DFT results

Q: What does harmonic transition-state theory on r2SCAN+rVV10//rev-vdW-DF2 give for the reaction Ru(cymene)(chd)* → Ru(cyclo[CH2CHCHCHCHCH])(cymene)* + H* on Ru(10-15) (chd: 1,3-cyclohexadiene, cymene: p-cymene) (remark: the same calculation in rev-vdW-DF2 missed its lab check on barriers; an adsorbate's ring lies on the surface, and has nearly left its metal)?
A: The log₁₀ of the forward rate constant kf (s⁻¹) at 200 °C is 13.0, the log₁₀ of the forward rate constant kf (s⁻¹) at 300 °C is 13.1, the log₁₀ of the forward rate constant kf (s⁻¹) at 400 °C is 13.1 and the log10 kb (s⁻¹ per site, unit coverages) at 300 °C is 6.5.

Task: estimate the DFT-r2SCAN result for an O atom (bonded to 2 In and 2 Zn; 3.67 Å from the defect) at an O vacancy (charge +2; the missing O was bonded to 2 In and 2 Zn; nearest metals Zn at 2.1 Å, Zn at 2.2 Å, In at 2.3 Å, In at 2.8 Å and In at 3.3 Å) in amorphous In-Zn mixed oxide with a molar In-to-Zn ratio of 1:1 (remark: not checked against measurements; a learned potential made the glass; without the cell's charged background, about 0.2 eV higher per unit of positive charge; with the core hole its sign may differ).
Answer: O 1s binding energy shift without final-state effects, relative to the O average in the defect-free film 0.53 eV and O 1s binding energy shift in the initial-state approximation, relative to the same atom without the defect 0.11 eV

Task: estimate the HSE06 on r2SCAN+rVV10 geometries result for magnesium-doped Hf₀.₅Zr₀.₅O₂ in the polar Pca2_1 phase, Mg on 3.12% of cation sites with compensating V_O on 1.56% of O sites (+3% biaxial strain relative to the polar phase's (001) plane, lowest-energy orientation for this phase, one Zr₁₆Hf₁₅MgO₆₃ SQS cell) (remark: not checked against measurements).
Answer: HOMO offset relative to the polar Pca2_1 film, with levels aligned at the anions -0.02 eV and conduction-band offset relative to the polar Pca21 film (anion-aligned) 0.07 eV

Q: What does PBEsol on HSE06 geometries give for the chlorine-phosphorus pair (Cl_C–P_Si) in 4H-SiC (4H polytype, charge -1, spin 1/2, on the hexagonal site of C and the quasi-cubic site of Si, about C1 symmetry, nucleus: Si with 3 C at 1.83 to 1.84 Å and 1 Cl at 2.41 Å, with the most spin) (remark: the isotropic part lacks core polarization)?
A: The Fermi-contact hyperfine coupling a for silicon-29 is -69.6 MHz and the ²⁹Si anisotropic HFCC A_aniso (A∥ = A_iso + 2A_aniso) is -33.7 MHz.

Task: estimate the r2SCAN+rVV10 result for the reaction Ge-Se + H2S → Ge-SH + H-Se of one molecule with one Ge-Se bond in non-crystalline GeSe₂ (representative scissile bond of 2.36 Å, attacked Ge center 4-fold coordinated by Se, departing Se 2-fold by Ge with a bond angle of 102°) (remark: not checked against measurements; a learned potential made the glass).
Answer: energy of the pre-reaction complex relative to the gas-phase molecule and the bare glass 0.43 eV

Task: estimate the DFT-r2SCAN result for an O atom (bonded to 4 In; 3.09 Å from the defect) at an O vacancy holding one H (charge +1; as H on metal; the missing O was bonded to 2 In and 2 Zn; nearest metals In at 1.9 Å, Zn at 2.0 Å, Zn at 2.4 Å, In at 2.6 Å and Ga at 3.5 Å) in amorphous In-Ga-Zn oxide (In:Ga:Zn = 5:1:3) (remark: not checked against measurements; a learned potential made the glass; without the cell's charged background, about 0.2 eV higher per unit of positive charge; with the core hole its sign may differ).
Answer: O 1s binding energy shift without final-state effects, relative to the O average in the defect-free film 0.17 eV and O 1s binding energy shift in the initial-state approximation, relative to the same atom without the defect -0.04 eV

Q: What does DFT-r2SCAN give for a Ga atom (bonded to 4 O; 2.37 Å from the defect) at interstitial H (charge -1; as a hydroxyl; nearest metals Ga at 2.4 Å, In at 2.6 Å, Ga at 2.7 Å, Ga at 2.8 Å and Ga at 3.1 Å) in amorphous In-Ga mixed oxide with a molar In-to-Ga ratio of 1:2 (remark: not checked against measurements; a learned potential made the glass; metals trap two of the electrons, and in HSE06 such forms are almost never as stable as charge +1; includes a lasting rearrangement of the glass; without the cell's charged background, about 0.2 eV higher per unit of positive charge; with the core hole its sign may differ)?
A: The Ga 1s binding energy shift without final-state effects, relative to the Ga average in the defect-free film is -0.02 eV and the Ga 1s binding energy shift in the initial-state approximation, relative to the same atom without the defect is 0.07 eV.

Task: estimate the DD-PBE0 on HSE06 geometries result for S on N's site next to S on N's site in wurtzite AlN [P63mc] (charge -1, spin 1/2, about Cs symmetry, nucleus: Al with 3 N at 1.89 to 1.90 Å and 1 S at 2.25 Å, with the most spin) (remark: the isotropic part lacks core polarization).
Answer: a_iso(²⁷Al) 295 MHz and axial part b of the aluminum-27 hyperfine interaction (A∥ = A_iso + 2b) 30.7 MHz

Task: estimate the DD-r2SCAN result for the carbon-magnesium pair (C_Al–Mg_Al) in corundum (Al₂O₃) (most stable geometry for each charge state) (remark: not checked against measurements).
Answer: defect relaxation volume in charge state -1 at EF = E_VBM 3.6 Å³ and Ω_rel for q = -1 with EF at the conduction-band minimum -4.5 Å³

Q: What does ωB97M-V/SMD//B3LYP-D4 give for the first intermediate in the aqueous cleavage of the Si-Si bond of SiF-Si at a corner of a ten-atom cage cut from silicon and capped with H, as on a (111) face (a cluster model of silicon) by acid hydrolysis with H3O⁺ (3 further explicit waters, etchant at 1 mol/L, associative path; at this point: adduct)?
A: The Wiberg bond index (WBI) for the Si-Si bond to the departing group is 0.83, the IAO partial charge of the central Si is 0.69 e, the IAO charge q(Si) of the leaving atom is 0.08 e and the WBI of the newly formed Si–O bond is 0.47.

Q: What does DFT-r2SCAN give for interstitial rhenium (Reᵢ) diffusion in tetragonal Nb₄N₃ [I4/mmm, No. 139]?
A: The Q_Bader(Re), lowest-energy state is -0.49 e, the local magnetic moment on Re in the most stable configuration is 0 μ_B, the relaxation volume in the lowest-energy state is 18.4 Å³, the shortest Re-N distance in the lowest-energy state is 2.30 Å and the shortest Re-Nb distance in the lowest-energy state is 2.36 Å.

Q: What does optB86b-vdW give for a bilayer of HfSSe (Se-Hf-S from the bottom) on GaSe in AbbA BaC stacking (sites lettered from the bottom, anions in capitals, strained to a common lattice) (remark: not checked against measurements; sensitive to the choice of valence shells)?
A: The interlayer separation measured between the facing planes of atoms is 3.225 Å.

Q: What does ωB97X-D3(BJ) give for the product complex of the gas-phase silylation Rh(Me-amd)(CO)2 + SiH4 → Rh(SiH3)(CO)2 + HMe-amd (singlet; HMe-amd: N,N'-dimethylacetamidine, Me-amd: N,N'-dimethylacetamidinate)?
A: The entropy change from the isolated reactants at 298 K and 1 bar is -131.6 J/(mol K), the internuclear distance R(C–Si) of the additional bond between the two reactant fragments is 2.88 Å, the MBO of the extra C–Si bond between the two reactants is 0.16 and the Hirshfeld charge of the first reactant fragment is 0.11 e.

Task: estimate the r2SCAN ΔSCF on r2SCAN+rVV10 geometries result for a Si atom (in CH3Cl2Si; bonded to C and 2 Cl, and to O of the surface) of reacted SiMeCl3 (split into CH3Cl2Si (on O and Zr) and Cl (on Zr)) on pristine monoclinic ZrO₂(1̄11) (adsorbate coverage of 0.75 per nm²) (remark: its lab check passed, but had no case like this; other products may be lower).
Answer: Si 2p3/2 core ionization energy (relative to the vacuum level of the surface with no adsorbate, calibrated using one experimental peak) 108.03 eV

Task: estimate the DFT-r2SCAN result for Sc migration by the vacancy mechanism in Ta2C [P-3m1] (on Ta's site, paired with a vacancy of Ta, rich limits set by the pure elements or spontaneous vacancies, ignoring other compounds) (remark: this method missed its lab check; diffusion in real samples may be far faster).
Answer: activation energy of diffusion with equilibrium vacancies, Ta-rich 8.68 eV and activation energy of diffusion with equilibrium vacancies, C-rich 7.58 eV

Task: estimate the r2SCAN+rVV10 result for Ti/NiAl(110) (single adatom, bare surface) (non-reacted adsorption configuration) (remark: this method missed its lab check).
Answer: −E_ads, relative to the free atom (positive for stable adsorption) 3.90 eV